formula, space group, case, measured, method, result
orthorhombic RbTaH6, Pmmm, P = 2.5 GPa, -, r2SCAN+D3(BJ), unit-cell edge length a 3.198 angstrom; b-axis length 3.959 angstrom; c-axis lattice parameter 6.836 angstrom; mass density 5.228 g/cm3; average nearest-neighbor distance ⟨d_NN⟩ 1.966 angstrom
TlCdCrI6, P312, -, -, rMS-RPBEl, maximum site-projected spin moment 3.083 μB
rhombohedral platinum (Pt), R-3m, -, Pt (Fm-3m): density 21.4 g/cm³ (at STP), DFT-PBEsol, mass density 21.46 g/cm3; average nearest-neighbor distance ⟨d_NN⟩ 2.741 angstrom; unit-cell edge length a 2.741 angstrom; c-axis lattice parameter 20.89 angstrom; minimum pair distance r_min around Pt sites 2.741 angstrom
hexagonal TiFeAs, P-62m, -, -, PBEsol+SOC, density of electronic states g(E) within roughly 0.2 eV on either side of the Fermi level 0.848 states/eV per atom
rhombohedral MoAl5, R-3c, -, -, HSE12s, computed E_g 0.00 eV
tetragonal NbRhAl5, P4/mmm, -, -, SOGGA, stiffness matrix element C33 254.0 GPa; stiffness matrix element C44 82.31 GPa; Hill-averaged Poisson ratio 0.274; polycrystalline P-wave velocity 6.883 km/s; aggregate shear-wave velocity V_S 3.841 km/s; elastic Debye temperature θ_D 506.4 K
tetragonal WPd2Pt, I4/mmm, "(001) biaxial strain, ε = +4.5%", -, MACE-MPA-0 (machine-learned potential), E_strained − E_unstrained 51.44 meV per atom; average in-plane stress (tensile positive) 10.24 GPa
AgAlO2, P63/mmc, +1.2% shear strain between [11-20] and [1-100], -, DFT (LDA), computed smallest valence-to-conduction band gap at the same k-point 2.552 eV